Calculated properties

compound & system & functional & remark & log10 of the uptake rate on W(110) over that on SiO2 (150 °C) & log10 of the uptake rate on W(110) over that on SiO2 (250 °C) & log10 of the uptake rate on W(110) over that on SiO2 (350 °C) \\
\hline
bare tungsten(110) versus amorphous SiO2, OH coverage 4.1 nm⁻² & initial uptake of tetrakis(dimethylamido)titanium with no inhibitor, partial pressure of the precursor: 10 Pa & transition-state theory on r2SCAN+rVV10 (no better than guessing on published processes) & this method missed its lab check on sticking probabilities; first steps on ideal surfaces, not a film's selectivity; one patch of a glass that a learned potential made; the slab has a lower form; this approach missed its lab check on selectivity; uptake on SiO2 may be too high; uptake on W(110) may be too high & 0.0 & 0.0 & 0.6 \\